{"formula": "Sr5Cu3", "sg": "Fmmm", "xc": "DFT-LDA", "mean density of states in a window of roughly ±0.4 eV centred on E_F [states/eV per atom]": 0.691}
{"formula": "Ga2In2La3 (010)", "sg": "C2/m", "case": "4.1 Å thick layer", "xc": "r²SCAN", "surface energy σ [J/m²]": 0.96}
{"formula": "Al3AgCo2", "sg": "P4/mmm", "xc": "MACE-MPA-0 (machine-learned potential)", "average volume per atom [Å^3/atom]": 13.0}
{"formula": "V3Ba2O9", "sg": "P21", "case": "P_{O} (site 9 of 9), on 1 of 18 sublattice sites", "xc": "GGA-PBEsol", "remark": "doubtful", "calculated maximum bandgap in the neighbourhood of the Fermi energy [eV]": 0.527}